At the HISS level, oxygen incorporated on the carbon sublattice next to a carbon-site vacancy (O_C–V_C) in 4H-silicon carbide (h and k C sites, moment 0 μB for q = 0 and 1 μB for q = -1, metastable structure for q = 0) (remark: such values missed their lab check) shows a relaxation energy (charge 0, from the geometry of charge -1) of 0.43 eV, a Huang Rhys factor (charge 0, from the geometry of charge -1) of 7.3, an effective phonon energy (charge 0, along the 0/-1 configuration coordinate) of 52 meV, a relaxation energy (charge -1, from the geometry of charge 0) of 0.37 eV, a Huang Rhys factor (charge -1, from the geometry of charge 0) of 6.7 and an effective phonon energy (charge -1, along the 0/-1 configuration coordinate) of 48 meV.

According to r2SCAN, C on Si's site next to interstitial Cl in diamond cubic Si (space group Fd-3m) (net spin 1 μB at charge 0 and 0 μB at charge -1, in a metastable form at charge -1) (remark: one charge would lose its carrier to a band; such values missed their lab check) has a relaxation energy (charge 0, from the geometry of charge -1) of 0.08 eV, a Huang Rhys factor (charge 0, from the geometry of charge -1) of 3.2, an effective phonon energy (charge 0, along the 0/-1 configuration coordinate) of 26 meV, a relaxation energy (charge -1, from the geometry of charge 0) of 0.04 eV, a Huang Rhys factor (charge -1, from the geometry of charge 0) of 1.8 and an effective phonon energy (charge -1, along the 0/-1 configuration coordinate) of 23 meV.